DFT results

GaAl2MoSc2 (C2/m) / r²SCAN / lowest q = 0 optical phonon frequency ν_opt (minus sign if imaginary) 132.1 1/cm
Sn4Co2Fe (I4/mmm) / GGA-PBEsol / lowest q = 0 optical phonon frequency ν_opt (minus sign if imaginary) -39.92 1/cm
Be4Na4AsP3 (I4mm) / GGA-PBEsol / lowest q = 0 optical phonon frequency ν_opt (minus sign if imaginary) 134.8 1/cm / direction-averaged optical dielectric constant 7.750 / static refractive index n(0) averaged over directions 2.784
Ca4OS3 (Pmn2_1), +2.4% shear deformation between [100] and [010] / GGA-PBEsol / lowest q = 0 optical phonon frequency ν_opt (minus sign if imaginary) 41.68 1/cm
Ge3Ga3Sb3SeS2 (P31m), -2% uniaxial strain along [11-20] / r2SCAN+D3(BJ) / lowest q = 0 optical phonon frequency ν_opt (minus sign if imaginary) 55.59 1/cm
MoCs2O2S2 (C2/c), -3.6% (001) biaxial strain, out-of-plane dimension fixed / r²SCAN / lowest q = 0 optical phonon frequency ν_opt (minus sign if imaginary) 27.43 1/cm / direction-averaged optical dielectric constant 3.407 / static refractive index n(0) averaged over directions 1.846
Ti3Si4C7 (R3m) / HSE / lowest q = 0 optical phonon frequency ν_opt (minus sign if imaginary) 50.89 1/cm
Au2RbK2CsP2 (Pm), -1% (001) biaxial strain / PET-MAD-S 1.6 (machine-learned potential) / lowest q = 0 optical phonon frequency ν_opt (minus sign if imaginary) 47.52 1/cm
HgAg2SiS3Se (Cm) / SevenNet-0 (machine-learned potential) / lowest q = 0 optical phonon frequency ν_opt (minus sign if imaginary) 23.21 1/cm
Heusler AlPd2Zr (Fm-3m) / HSE / lowest q = 0 optical phonon frequency ν_opt (minus sign if imaginary) 48.96 1/cm
r-BN (R3m), +2% biaxial strain in the (0001) plane / LDA / lowest q = 0 optical phonon frequency ν_opt (minus sign if imaginary) 734.3 1/cm
VIr2Zn (P4/mmm), at 8 GPa / PET-MAD-S 1.6 (machine-learned potential) / lowest q = 0 optical phonon frequency ν_opt (minus sign if imaginary) 97.80 1/cm
V2MgS6 (C2/m), -3% (001) biaxial strain / GGA-PBEsol / lowest q = 0 optical phonon frequency ν_opt (minus sign if imaginary) 77.32 1/cm
Bi2GaInMg4N8 (Pm) / r²SCAN / lowest q = 0 optical phonon frequency ν_opt (minus sign if imaginary) 75.89 1/cm
TiAgZnAl (Pmmm) / LDA / lowest q = 0 optical phonon frequency ν_opt (minus sign if imaginary) 120.0 1/cm
ordered RbCl0.25Br0.75 (Pm-3m), +1.2% axial strain in the [110] direction / PBEsol+D3(BJ) / lowest q = 0 optical phonon frequency ν_opt (minus sign if imaginary) 29.13 1/cm
rhombohedral dibismuth tritelluride (R-3m), ε = +3% along [11-20], all other strain components zero / GFN1-xTB (tight binding) / lowest q = 0 optical phonon frequency ν_opt (minus sign if imaginary) 42.81 1/cm
Mg4LaCd (P4/mmm) / HSE / lowest q = 0 optical phonon frequency ν_opt (minus sign if imaginary) 62.78 1/cm
Zn2Hg2Se3Te (P-4m2) / Stillinger-Weber (force field) / lowest q = 0 optical phonon frequency ν_opt (minus sign if imaginary) 42.01 1/cm
aluminium monoxycarbide (I-42d), -2% axial strain in the [100] direction / r²SCAN / lowest q = 0 optical phonon frequency ν_opt (minus sign if imaginary) 274.7 1/cm / lattice thermal conductivity (κ_xx + κ_yy + κ_zz)/3 at 300 K 43.94 W m⁻¹ K⁻¹ / lattice thermal conductivity κ_⊥ (normal to c) at 300 K 41.88 W m⁻¹ K⁻¹ / κ_L along the c axis at 300 K 48.07 W m⁻¹ K⁻¹ / average κ_L at 300 K (isotopically pure) 44.01 W m⁻¹ K⁻¹
AuMnSc2C (P4/mmm), pressure: 4 GPa / PET-OMat-S (machine-learned potential) (remark: not the ground state) / lowest q = 0 optical phonon frequency ν_opt (minus sign if imaginary) 92.72 1/cm
LaSr2AgSe4 (P2/m), using the NaSr2LaSe4 cell parameters / GGA-PBEsol / lowest q = 0 optical phonon frequency ν_opt (minus sign if imaginary) -37.66 1/cm / direction-averaged optical dielectric constant 6.888 / static refractive index n(0) averaged over directions 2.624
CdCa3O4 (Pmmm), -1.5% (001) biaxial strain, out-of-plane dimension fixed / r2SCAN+D3(BJ)-ATM / lowest q = 0 optical phonon frequency ν_opt (minus sign if imaginary) 117.3 1/cm / direction-averaged optical dielectric constant 3.918 / static refractive index n(0) averaged over directions 1.979
Cd2PbSeTe2 (Cm) / GGA-PBEsol / lowest q = 0 optical phonon frequency ν_opt (minus sign if imaginary) 20.72 1/cm / direction-averaged optical dielectric constant 8.672 / static refractive index n(0) averaged over directions 2.945